formula & case & method & result \\
\hline
intermediate in the aqueous cleavage of the Ge-Ge bond of GeH-Ge at a corner of a ten-atom cage cut from germanium and capped with H, as on a (111) face (a cluster model of germanium) by water & 3 further explicit waters, in pure water, direct path with no adduct; at this point: with the bond broken and a new group on the center & ωB97M-V/SMD//B3LYP-D4 & WBI of the Ge–Ge bond to the leaving group 0.15; intrinsic atomic orbital (IAO) charge on the Ge center 0.39 e; IAO charge q(Ge) of the leaving atom -0.15 e; Wiberg bond index of the newly formed Ge–O bond 0.28 \\
the intermediate in the aqueous cleavage of the Ge-Ge bond of GeH2(GeH3)-GeH3 (a cluster model of germanium) by F⁻ & 1 further explicit water, etchant at 1 mol/L, direct path with no adduct; at this point: with the bond broken and a new group on the center & ωB97M-V/SMD//B3LYP-D4 & WBI of the Ge–Ge bond to the leaving group 0.12; intrinsic atomic orbital (IAO) charge on the Ge center 0.65 e; IAO charge q(Ge) of the leaving atom -0.33 e; Wiberg bond index of the newly formed Ge–F bond 0.44 \\
the first intermediate in the aqueous cleavage of the Ge-Ge bond of GeH(GeH3)(OH)-GeH3 (a cluster model of germanium) by OH⁻ with N(CH3)4⁺ & 3 further explicit waters, etchant at 1 mol/L, its parts already together, associative path; at this point: adduct & ωB97M-V/SMD//B3LYP-D4 & WBI of the Ge–Ge bond to the leaving group 0.95; intrinsic atomic orbital (IAO) charge on the Ge center 0.57 e; IAO charge q(Ge) of the leaving atom 0.23 e \\
the first transition state in the aqueous cleavage of the Ge-Ge bond of GeH(GeH3)(OH)-GeH3 (a cluster model of germanium) by water (helped by NH3) & 3 further explicit waters, etchant at 1 mol/L, associative path; at this point: Ge-O forms and H transfer & ωB97M-V/SMD//B3LYP-D4 & WBI of the Ge–Ge bond to the leaving group 0.96; intrinsic atomic orbital (IAO) charge on the Ge center 0.55 e; IAO charge q(Ge) of the leaving atom 0.25 e; Wiberg bond index of the forming Ge–O bond 0.30 \\
first intermediate in the aqueous cleavage of the Ge-Ge bond of Ge(OH)3-GeH3 (a cluster model of germanium) by HF2⁻ with NH4⁺ & 3 further explicit waters, etchant at 1 mol/L, its parts already together, associative path; at this point: adduct & ωB97M-V/SMD//B3LYP-D4 & WBI of the Ge–Ge bond to the leaving group 0.90; intrinsic atomic orbital (IAO) charge on the Ge center 1.36 e; IAO charge q(Ge) of the leaving atom 0.24 e; Wiberg bond index of the newly formed Ge–F bond 0.32 \\
second intermediate in the aqueous oxidation of the Ge-Ge bond of Ge(OH)2F-GeH3 (a cluster model of germanium) by peracetic acid & 3 further explicit waters, etchant at 1 mol/L, multistep oxidation; at this point: adduct & ωB97M-V/SMD//B3LYP-D4 & WBI of the Ge–Ge bond to the leaving group 0.88; intrinsic atomic orbital (IAO) charge on the Ge center 1.34 e; IAO charge q(Ge) of the leaving atom 0.23 e \\
second transition state in the aqueous cleavage of the Ge-Ge bond of Ge(GeH3)(OH)2-GeH3 (a cluster model of germanium) by water & 4 further explicit waters, in pure water, associative path; at this point: Ge-Ge breaks & ωB97M-V/SMD//B3LYP-D4 & WBI of the Ge–Ge bond to the leaving group 0.18; intrinsic atomic orbital (IAO) charge on the Ge center 1.29 e; IAO charge q(Ge) of the leaving atom -0.38 e \\
the second transition state in the aqueous oxidation of the Ge-Ge bond of Ge(OH)2F-GeH3 (a cluster model of germanium) by H2O2 & 3 further explicit waters, etchant at 1 mol/L, multistep oxidation; at this point: Ge-O forms, Ge-Ge breaks, O-O breaks and H transfer & ωB97M-V/SMD//B3LYP-D4 & WBI of the Ge–Ge bond to the leaving group 0.66; intrinsic atomic orbital (IAO) charge on the Ge center 1.46 e; IAO charge q(Ge) of the leaving atom 0.34 e \\